C₄H₆MnN₆O₃ (P2₁/c); r2SCAN+rVV10 shifted to the HSE06 gap; RI at 589 nm (47° from the c axis): 1.60; nb(589 nm): 1.63; refractive index at 589 nm in a direction 18° from the a axis: 1.85
NiIn₁₀S₁₀ (Pbam); r2SCAN shifted to the HSE06 gap; index of refraction along a at a wavelength of 589 nm: 3.90; nb(589 nm): 3.51; index of refraction along c at a wavelength of 589 nm: 3.02
Am₄OBr₆ (P6₃mc); r2SCAN+rVV10 shifted to the HSE06 gap; no(589 nm): 2.49; index of refraction along c at a wavelength of 589 nm: 2.60
Tl2GeBr2F2 (I4/mmm); r2SCAN shifted to the HSE06 gap; no(589 nm): 2.26; index of refraction along c at a wavelength of 589 nm: 2.51
Ag₂CuPdF₆ (P2₁/c); r2SCAN shifted to the HSE06 gap; RI at 589 nm (49° from the c axis): 1.88; nb(589 nm): 1.91; refractive index at 589 nm in a direction 17° from the a axis: 1.92
NaCa₂LaO₄ (P2/m); r2SCAN shifted to the HSE06 gap; refractive index at 589 nm in a direction 36° from the a axis: 1.86; nb(589 nm): 1.89; RI at 589 nm (19° from the c axis): 1.93
LiTlPtO₄ (Imma); r2SCAN shifted to the HSE06 gap; index of refraction along a at a wavelength of 589 nm: 2.43; nb(589 nm): 2.31; index of refraction along c at a wavelength of 589 nm: 2.38
Sc₃AlTe₆ (Cmc2₁); r2SCAN+rVV10 shifted to the HSE06 gap; index of refraction along a at a wavelength of 589 nm: 3.96; nb(589 nm): 3.81; index of refraction along c at a wavelength of 589 nm: 4.01
manganese(III) hydrogen diphosphate (MnHP₂O₇) (P2₁/c); r2SCAN+U shifted to the HSE06 gap; refractive index at 589 nm in a direction 34° from the a axis: 1.67; nb(589 nm): 1.72; RI at 589 nm (11° from the c axis): 1.80
C₁₂H₈O₃S (P1̄); r2SCAN+rVV10 shifted to the HSE06 gap; refractive index at 589 nm in a direction 22° from the a axis: 1.59; refractive index at 589 nm in a direction 26° from the b axis: 2.01; RI at 589 nm (39° from the c axis): 2.10
CaCuScSe₃ (P2₁/m); r2SCAN shifted to the HSE06 gap; refractive index at 589 nm in a direction 31° from the a axis: 2.91; nb(589 nm): 3.07; RI at 589 nm (45° from the c axis): 3.18
Sr₂La₂MgMnO₈ (P4/mmm); r2SCAN+U shifted to the HSE06 gap; no(589 nm): 2.33; index of refraction along c at a wavelength of 589 nm: 2.36
BaMgGeS4 (Fdd2); r2SCAN+rVV10 shifted to the HSE06 gap; index of refraction along a at a wavelength of 589 nm: 2.19; nb(589 nm): 2.16; index of refraction along c at a wavelength of 589 nm: 2.23
SbS₂ (C2/m); r2SCAN+rVV10 shifted to the HSE06 gap; index of refraction at 589 nm almost perpendicular to the ab-plane: 3.52; nb(589 nm): 3.95; refractive index at 589 nm in a direction 5° from the a axis: 4.42
NaUO₃Cl (P2₁/m); r2SCAN shifted to the HSE06 gap + SOC; RI at 589 nm (4° from the c axis): 1.89; refractive index at 589 nm for light polarized almost perpendicular to the bc plane: 1.91; nb(589 nm): 2.03
EuTiO₃Cl (C2/m); r2SCAN shifted to the HSE06 gap; RI at 589 nm (47° from the c axis): 2.02; refractive index at 589 nm in a direction 30° from the a axis: 2.09; nb(589 nm): 2.14